{"compound": "tetragonal La2PdO4", "space_group": "#130", "method": "DFT-r2SCAN", "electric field gradient V_zz at La [×10²¹ V/m²]": -24.1, "La quadrupolar asymmetry parameter η_Q": 0.79, "La quadrupolar coupling constant C_Q (absolute value) [MHz]": 120, "frequency of the uppermost La NQR line [MHz]": 24.1, "electric field gradient V_zz at O [×10²¹ V/m²]": 9.60, "O quadrupolar asymmetry parameter η_Q": 0.09}
{"compound": "monoclinic CsAsS2", "space_group": "#15", "method": "r2SCAN+rVV10", "energy spacing of the two uppermost valence bands [eV]": 0.14}
{"compound": "CrMoF6", "space_group": "R-3", "method": "r2SCAN+U", "3d-projected electron count per Cr site in the occupied bands": 3.8, "centre of gravity of the occupied Cr 3d states with respect to the top of the valence band [eV]": -2.67, "4d-projected electron count per Mo site in the occupied bands": 3.8, "centre of gravity of the occupied Mo 4d states with respect to the top of the valence band [eV]": -2.27, "2p-projected electron count per F site in the occupied bands": 5.6, "centre of gravity of the occupied F 2p states with respect to the top of the valence band [eV]": -4.45}
{"compound": "tetragonal SrThP2S8", "space_group": "#135", "method": "r2SCAN+rVV10", "electron effective mass [mₑ]": 1.60}